First-principles data

Compound  Space group  Theory  ε_2 at 0.5 eV excluding the intraband (Drude) term  ε_2 at 0.75 eV excluding the intraband (Drude) term  ε_2 at 1 eV excluding the intraband (Drude) term  ε_2 at 1.25 eV excluding the intraband (Drude) term  ε_2 at 1.5 eV excluding the intraband (Drude) term  ε_2 at 2 eV excluding the intraband (Drude) term
IrGe  Pnma  r2SCAN meta-GGA  20  13  10  11  10  15